Calculated properties

* gaseous Cu2(C7H12N3)2 (C7H12N3 has SMILES C1CN=C2[N-]CCCN2C1), from the P21/c structure with 2 formula units per primitive unit cell: rev-vdW-DF2 lowest harmonic wavenumber 13 cm-1
* HfO2(-111) (monoclinic, fluorinated surface, 18.3 F/nm²), etch step HCl(g) → Cl (on 1 Hf) + H (on 1 O), with the surface's Hf-F and Hf-F formed, and O-Hf and Hf-F parted (HCl splitting its H-Cl bond, starting over Hf and O), 1.31 nm² surface cell: r2SCAN+rVV10 (remark: the surface is metastable, as it has a lower form) zero-point correction to the adsorption energy before reaction 0.06 eV, zero-point vibrational energy correction to the reaction energy, separated reactants to product 0.14 eV
* h-BN (space group P63/mmc), B on N's site next to C on N's site, at the measured lattice, charge 0, spin 1/2, about C1 symmetry, nucleus: N with 3 B at 1.47 to 1.48 Å, 2.76 Å from the atom with the most spin: DD-PBE0 on HSE06 geometries (remark: the sign means little, as η is near 1) CQ(¹⁴N) -0.49 MHz
* Ni2Si (space group #62), Rh replacing Si (Rh_Si): r2SCAN (remark: not checked against measurements) defect formation energy of dissolved Rh, chemical potentials fixed by bulk Rh and bulk Si 2.31 eV
* antipolar orthorhombic (Pbca) ZrO2 with N on 3.12% of the anion sites and H on 3.12% of the anion sites, fully relaxed Zr32O60N2H2 supercell: HSE06 on r2SCAN+rVV10 geometries (remark: not checked against measurements) ΔE relative to the polar Pca2_1 phase -6.0 meV per formula unit
* V_O + N near the interface of amorphous Al2O3 on beta-Ga2O3(-201), 1.1 Å into β-Ga2O3 from interface 1: HSE06 (remark: one site in one model; shallow levels aren't counted) favored defect charge state with the Fermi level at EV of β-Ga2O3 1 e, favoured charge state q at EF = E_CBM of β-Ga2O3 -1 e
* baddeleyite (ZrO2), vacancy–Ta complex (V_O–Ta_Zr), charge -3, on the O site with 3 Zr at 2.05 to 2.16 Å, atom: Zr with 6 O at 2.14 to 2.53 Å and 1 Ta at 2.77 Å, 1.9 Å from the defect: r2SCAN ΔSCF (remark: such values missed their lab check, which had only other elements; less sure, as charge may have moved towards the hole) Zr 3d core-level shift relative to the perfect crystal -3.19 eV, core-hole screening component of the zirconium 3d XPS chemical shift vs. the defect-free crystal -1.19 eV
* otherwise H-covered 3C-SiC(001)-2×1, band of the bend of SiH bonded to two C and Si (the higher in wavenumber of 2 such; one mode per cell) beside the reacting site before the step C2H2(g) → C2H2* (at the two atoms of one dimer (bare Si and bare Si)), cell area 1.5 nm²: PBEsol (remark: not checked against measurements; less sure, as it couples to atoms that were held; rough, from few k-points) IR band intensity per simulation cell (sum over both field directions parallel to the surface) 310 km/mol
* bare anatase TiO2(101), Al atom (in CH3Al; bonded to C, and to 3 O of the surface) of the adsorbed product of the step AlMe2* → AlMe* + Me* (earlier: AlMe3 monomer dissociates at its bond to Me), coverage 0.86 per nm²: PBEsol ΔSCF on r2SCAN+rVV10 geometries (remark: its lab check passed, but had no case like this; its calibration, in a metal, may not carry over; the product may have lower forms) Al 2p3/2 binding energy (referenced to the vacuum level of the adsorbate-free surface, calibrated to one measured line) 79.04 eV
* substitutional Sc at the Ti site 0.4 Å below the Si/Ti-terminated TiSi(210) surface, axes b < c < a: r2SCAN+rVV10 on rescaled rev-vdW-DF2 geometries (remark: the same calculation in rev-vdW-DF2 missed its lab check on pure metals) ΔE_sub (Sc from Sc(s), Ti to Ti(s)) -0.28 eV, energy change on moving the impurity to this site from an equivalent site 5.1 Å below the surface -0.54 eV
* wurtzite AlN (space group P63mc), As on N's site, net spin 1 μB at charge +3 and 2 μB at charge +2: HISS (remark: the spin is unsure; a lower electronic state was found; such values missed their lab check) vertical PL energy, conduction band electron captured by the defect at q = +3 2.90 eV, vertical valence-band-to-defect transition energy, initial charge +3 3.71 eV
* hydroxylated (0001) surface of α-Al2O3 with a bridging OH density of 15.3 nm⁻², intact adsorbed BuNH2, adsorbed at an areal density of 0.73/nm²: r2SCAN on r2SCAN+rVV10 geometries ΔVL on adsorption with respect to the adsorbate-free substrate -0.19 eV
* gas-phase dissociative ionization e⁻ + MgH(NEt2) → MgH⁺ + NEt2 + 2 e⁻: B2GP-PLYP-D3(BJ)//ωB97X-D3(BJ) (remark: not checked against measurements) 0 K thermochemical threshold energy 10.04 eV
* gaseous Mo(C6H6)(SiH3)2(CO)2: ωB97X-D3(BJ) dipole moment 6.86 D
* NH3* on p-cymene-precovered Ru(10-15) (0.6 cymene/nm²), 1.69 nm² cell, cymene: p-cymene: rev-vdW-DF2 (remark: the search may have missed a lower arrangement of the layer) adsorbate net charge from Bader charge analysis 0.12 e, adsorption-induced work function change -0.30 eV, wavenumber of the stiffest harmonic adsorbate mode 3430 cm-1
* pristine Si(001)(2×1), band of the rock of SiH3 bonded to Si (one mode per cell) at the reacting site after the step Si2H6(g) → Si2H5* + H* (at the two atoms of one dimer (bare Si and bare C)), cell area 2.4 nm²: rev-vdW-DF2 (remark: not checked against measurements; the product may have lower forms) out-of-plane IR intensity per cell 6.9 km/mol